Computed values

MACE-MPA-0 (machine-learned potential) gives Fe2MnNi [P3m1] a shear modulus (Hill average) of 72.96 GPa, a Young's modulus (Hill average) of 186.8 GPa, an elastic constant C11 of 259.2 GPa, an elastic constant C12 of 122.2 GPa, an elastic constant C13 of 48.08 GPa and an elastic constant C33 of 318.4 GPa.
DFT (LDA) predicts that InAlPSb [#25] has a shear modulus (Hill average) of 31.74 GPa, a Young's modulus (Hill average) of 81.51 GPa, a Poisson's ratio (Hill average) of 0.284, a Vickers hardness (empirical estimate) of 4.793 GPa and a longitudinal speed of sound in a polycrystal of 4.757 km/s.